Calculated properties

the reaction Al(CH3)3* → Al(CH3)2* + CH3* on Al/Co-terminated CoAl(110) precovered with 6.6 CO per nm², 0.91 nm² cell by harmonic transition-state theory on RPBE//rev-vdW-DF2 (remark: the layer rearranges into a higher form than its reference, and a lower one may exist; no saddle, as the path falls straight to the products; DFT didn't follow the whole path) -> log10 of the backward rate constant in s⁻¹ (300 °C, per site at unit coverages) -0.3, log10 of the reaction probability per collision from the gas (300 °C, if the layer doesn't block it) -18.1
antimony substituted on a Si site at the CSL interface between C54-type TiSi₂(001) and bcc Ta(110), 1.18 nm² of interface per impurity atom, 6:15 surface cell coincidence, in-plane misorientation 10.7°, Ta slab strained by 1.6% and 0.2%, a axis shortest and c axis longest by r2SCAN (remark: this method missed its lab check; an idealized interface, with no sites tried inside the Ta; the conductor would break within itself first) -> Rice-Wang change in the work of separation per solute atom (negative if embrittling) (solute on the TiSi2 fracture surface) -1.06 eV, change in the work of separation per area (solute on the TiSi2 fracture surface) -0.14 J/m²
H scission step BH₂OC(CH₃)(CHC(CH₃)(O))* → BHOC(CH₃)(CHC(CH₃)(O))* + H* on the (101̄1) facet of Ru by harmonic transition-state theory on optB88-vdW//rev-vdW-DF2 (remark: the same calculation in rev-vdW-DF2 missed its lab check on barriers; a lower, chelated state may have been missed; further bonds break past the saddle) -> log10 of the forward rate constant in s⁻¹ (200 °C) 13.0, log10 of the forward rate constant in s⁻¹ (300 °C) 13.0, log10 of the forward rate constant in s⁻¹ (400 °C) 13.0
amorphous InGaZnO4 with 6.9 OH per nm², band of the bend of OH bonded to Ga (the lower in wavenumber of 2 such; one mode per cell) at the reacting site before the step O-HfCl3* + H2O → O-HfCl2(OH)* + HCl (earlier: HfCl4 binds at O-H and loses Cl as HCl), 1.2 nm² cell by PBEsol (remark: not checked against measurements; one small patch, and a learned potential made the glass; other bonds also changed, which the equation doesn't show) -> infrared intensity (per cell, field normal to the surface) 14 km/mol